Ti4C3 (titanium carbide) (space group R-3m), (10-10) in-plane biaxial strain of -1.5%; PET-OMAD-S (machine-learned potential); strain energy: 3.357 meV atom⁻¹; average in-plane normal stress (+ tensile, − compressive): -2.926 GPa